DFT results

Within DFT-PBEsol, Zn substituting for Au in Sc3CoAu2 (P4/mmm) (5.56% Zn) is found to have an electronic DOS in a window of about ±0.4 eV centered on the Fermi energy of 0.758 states/eV per atom, a near-E_F spin polarization of 4.21 % and a highest spin magnetic moment among all atomic sites of 0.710 μB.
Within DFT-PBEsol, vanadium substituting for Ti in ordered Hf0.5Ti0.5Mn2 (F-43m) (1 out of 4) is found to have an electronic DOS in a window of about ±0.4 eV centered on the Fermi energy of 1.288 states/eV per atom, a near-E_F spin polarization of 16.78 %, a total spin moment per cell of 9.319 μB and a highest spin magnetic moment among all atomic sites of 0.694 μB.
Within hybrid DFT (HSE06), P substituting for Ru (P_Ru) in layered perovskite distrontium ruthenate (I4/mmm) (1 out of 5) (remark: doubtful: the average over energy may be far from the value at the Fermi level itself, and can even change the other way) is found to have an electronic DOS in a window of about ±0.4 eV centered on the Fermi energy of 0.151 states/eV per atom.
Within r2SCAN+SOC, Y3Pt2AgIn3 (P31m) is found to have an electronic DOS in a window of about ±0.4 eV centered on the Fermi energy of 0.447 states/eV per atom.
Y6NiSiGe (P-6) was studied in hybrid DFT (HSE06), where its electronic DOS in a window of about ±0.4 eV centered on the Fermi energy equals 0.928 states/eV per atom and its highest Γ-point phonon frequency of the simulation cell equals 234.2 cm-1.
Within DFT (r2SCAN), Pb substituting for Sb in Mg2Pt5Sb (Pbam) (1 in 4) is found to have an electronic DOS in a window of about ±0.4 eV centered on the Fermi energy of 0.314 states/eV per atom.
Within GAM, Zr3Ni4Ge2Si2 (Immm) is found to have an electronic DOS in a window of about ±0.4 eV centered on the Fermi energy of 0.445 states/eV per atom.
A neutral Rb vacancy (next to 6 S) in Rb4Fe2S5 (P-1) (44-atom cell) was studied in DFT (r2SCAN) (remark: not the ground state; doubtful: the cell isn't fully relaxed), where its electronic DOS in a window of about ±0.4 eV centered on the Fermi energy equals 0.350 states/eV per atom, its near-E_F spin polarization equals 55.83 %, its total spin moment per cell equals 33 μB and its highest spin magnetic moment among all atomic sites equals 3.569 μB.
Within DFT (LDA), antiperovskite Ni3ZnC is found to have an electronic DOS in a window of about ±0.4 eV centered on the Fermi energy of 0.712 states/eV per atom.
Li substituting for Au (Li_Au) in Y5Au2Sb (I4/mcm) (1 out of 8) was studied in hybrid DFT (HSE06), where its electronic DOS in a window of about ±0.4 eV centered on the Fermi energy equals 0.626 states/eV per atom.
Zr4CoPt (P4/mcc) was studied in DFT-PBEsol, where its electronic DOS in a window of about ±0.4 eV centered on the Fermi energy equals 1.157 states/eV per atom.
LaPtSn2 (P21/m) was studied in AM05, where its electronic DOS in a window of about ±0.4 eV centered on the Fermi energy equals 0.388 states/eV per atom.
A neutral O vacancy (V_O) (next to 1 Fe and 1 Ta) in barium iron tantalate (P4/mmm) (30-atom supercell) was studied in DFT (r2SCAN) (remark: not the ground state; doubtful: the run may have ended in a false, metastable or unconverged electronic or spin state), where its electronic DOS in a window of about ±0.4 eV centered on the Fermi energy equals 0.157 states/eV per atom, its near-E_F spin polarization equals -52.78 %, its total spin moment per cell equals 12.4 μB and its highest spin magnetic moment among all atomic sites equals 3.723 μB.
Zn substituting for Au (Zn_Au) (6-fold site) in YPdAu4 (R3m) (1 out of 16) was studied in hybrid DFT (HSE06), where its electronic DOS in a window of about ±0.4 eV centered on the Fermi energy equals 0.363 states/eV per atom.
Zn substituting for Ga (Zn_Ga) in ZrGaAl2 (I4/mmm) (1 out of 9) was studied in hybrid DFT (HSE06), where its electronic DOS in a window of about ±0.4 eV centered on the Fermi energy equals 0.274 states/eV per atom.
Mg2Y4MnCrB2 (I4/mmm) was studied in DFT-PBEsol (remark: doubtful: the average over energy may be far from the value at the Fermi level itself, and can even change the other way), where its electronic DOS in a window of about ±0.4 eV centered on the Fermi energy equals 0.761 states/eV per atom.
Within DFT-PBEsol, Hf5Ga2C3 (C2/m) is found to have an electronic DOS in a window of about ±0.4 eV centered on the Fermi energy of 0.276 states/eV per atom.
Within r2SCAN+SOC, a neutral In vacancy (V_In) (site 2 of 3) in BaAg6In6 (C2/m) (26-atom supercell) is found to have an electronic DOS in a window of about ±0.4 eV centered on the Fermi energy of 0.361 states/eV per atom.
Within BEEF-vdW, Sc7WSi16 (Cc) (dopants far apart) is found to have an electronic DOS in a window of about ±0.4 eV centered on the Fermi energy of 0.322 states/eV per atom.
Within rVV10, D019 Ti3Sn is found to have an electronic DOS in a window of about ±0.4 eV centered on the Fermi energy of 1.258 states/eV per atom.
Within vdW-DF3-opt2, neutral Au on the Sb site (Au_Sb) in Au2Ga2Sb (P63/mmc) (30-atom supercell) is found to have an electronic DOS in a window of about ±0.4 eV centered on the Fermi energy of 0.356 states/eV per atom.
Nb4SnC2S (P-6m2) was studied in DFT (r2SCAN), where its electronic DOS in a window of about ±0.4 eV centered on the Fermi energy equals 0.441 states/eV per atom.
Nb2CuZn3 (P63/mmc) was studied in optB88-vdW, where its electronic DOS in a window of about ±0.4 eV centered on the Fermi energy equals 0.850 states/eV per atom.
Within HISS, neutral Cu on the Si site (Cu_Si) in Ag2CuSiS4 (I-4) (32-atom supercell) (remark: doubtful: the average over energy may be far from the value at the Fermi level itself, and can even change the other way) is found to have an electronic DOS in a window of about ±0.4 eV centered on the Fermi energy of 0.455 states/eV per atom.